Computed values

Task: estimate the r2SCAN+rVV10 result for the reaction O-H* + Hf(MeCp)2Me(OMe) → O-Hf(MeCp)2Me* + MeOH (Hf(MeCp)2Me(OMe) = methoxo(methyl)bis(methylcyclopentadienyl)hafnium) at a full inhibitor layer of bis(dimethylamino)dimethylsilane (bound by SiMe2(NMe2)2 + H* → SiC4H12N* + C2H7N; 2.1 per nm²), less one molecule per cell, on a-SiO2 with a surface OH coverage of 4.1 per nm² (1.45 nm² supercell) (remark: not checked against measurements; one patch of a glass that a learned potential made; the reference layer relaxed to a lower form; the slab has a lower form).
Answer: ETS − E(separated reactants) -0.18 eV, activation barrier relative to the adsorbed state 0.75 eV, transition-state energy difference between the inhibited and uninhibited surfaces (inhibited − uninhibited, each at its best site) 0.62 eV, reaction energy with the products still adsorbed, referenced to the separated reactants -0.45 eV and net reaction energy with reactants and products at infinite separation -0.33 eV